Calculated properties

Compound, Case, Functional, Remark, Result
amorphous HfO2 slab terminated by 6.7 F per nm², "full inhibitor layer of butanethiol (bound by BuSH + F* → C4H9S* + HF), 1.19 nm² cell, 4.2 molecules per nm²", r2SCAN+rVV10, this method missed its lab check on layers' densities and losses; one patch of a glass that a learned potential made; sensitive to the site; the full layer is unfavourable at 200 °C and 100 Pa; the slab has a lower form; this layer may not form, layer-averaged reaction energy per molecule 0.39 eV; adsorption reaction energy of the weakest-bound molecule in the layer (negative = exothermic) 0.71 eV
bare Cu(111), "full inhibitor layer of hexamethyldisilazane (bound by SiMe3(NHSiMe3) → Si2C6H18N* + ½ H2), 1.48 nm² cell, 2.7 molecules per nm²", optB88-vdW//r2SCAN+rVV10, r2SCAN+rVV10 missed its lab check on layers' densities and losses; the full layer is unfavourable at 200 °C and 100 Pa; this layer may not form, layer-averaged reaction energy per molecule -0.08 eV; adsorption reaction energy of the weakest-bound molecule in the layer (negative = exothermic) -0.39 eV
Ru(0001) with a (2×2) overlayer of 0.25 ML O in hcp hollow sites, "full inhibitor layer of (dimethylamino)trimethylsilane (bound by SiMe3(NMe2) → SiC3H9* + C2H6N*), 1.76 nm² cell, 1.1 molecules per nm²", r2SCAN+rVV10, this method missed its lab check on layers' densities and losses, layer-averaged reaction energy per molecule -2.23 eV; adsorption reaction energy of the weakest-bound molecule in the layer (negative = exothermic) -2.23 eV
amorphous SiO2 surface with an OH density of 4.1 nm⁻², "full inhibitor layer of isopropanol (bound by iPrOH → C3H7O* + H*, opening a bond of the surface), 1.45 nm² cell, 1.4 molecules per nm²", r2SCAN+rVV10, this method missed its lab check on layers' densities and losses; one more molecule would fit; one patch of a glass that a learned potential made; sensitive to the site; the slab has a lower form; this layer may not form, layer-averaged reaction energy per molecule -1.32 eV
amorphous Al2O3 with 7.2 OH per nm², "full inhibitor layer of butanal (bound by butanal → C4H8O*), 1.11 nm² cell, 4.5 molecules per nm²", rev-vdW-DF2//r2SCAN+rVV10, r2SCAN+rVV10 missed its lab check on layers' densities and losses; one patch of a glass that a learned potential made; the slab has a lower form; this layer may not form, layer-averaged reaction energy per molecule -0.70 eV; adsorption reaction energy of the weakest-bound molecule in the layer (negative = exothermic) -1.05 eV
"OH- and NH-terminated β-Si3N4(0001) (6.0 OH/nm², 6.0 NH/nm²)", "full inhibitor layer of bis(dimethylamino)dimethylsilane (bound by SiMe2(NMe2)2 + H* → SiC4H12N* + C2H7N), 1.50 nm² cell, 2.0 molecules per nm²", rev-vdW-DF2//r2SCAN+rVV10, r2SCAN+rVV10 missed its lab check on layers' densities and losses; the slab has a lower form, layer-averaged reaction energy per molecule -1.04 eV; adsorption reaction energy of the weakest-bound molecule in the layer (negative = exothermic) -1.20 eV
clean W(110), "full inhibitor layer of butylamine (bound by BuNH2 → C4H10N* + ½ H2), 1.48 nm² cell, 6.1 molecules per nm²", RPBE//r2SCAN+rVV10, r2SCAN+rVV10 missed its lab check on layers' densities and losses; this form may be reached only by further steps, layer-averaged reaction energy per molecule 0.01 eV; adsorption reaction energy of the weakest-bound molecule in the layer (negative = exothermic) 1.19 eV
clean Mo(110), "full inhibitor layer of methanesulfonic acid (bound by MeSO3H → CH3SO3* + ½ H2), 1.54 nm² cell, 5.9 molecules per nm²", optB88-vdW//r2SCAN+rVV10, r2SCAN+rVV10 missed its lab check on layers' densities and losses, layer-averaged reaction energy per molecule -2.41 eV; adsorption reaction energy of the weakest-bound molecule in the layer (negative = exothermic) -1.75 eV